Calculated properties

r2SCAN run on LiCaCoF6 (space group P-31c) finished: volume = 11.7 A^3/atom
r2SCAN+rVV10 run on K2ThI6 (space group P-31m) finished: volume = 47.9 A^3/atom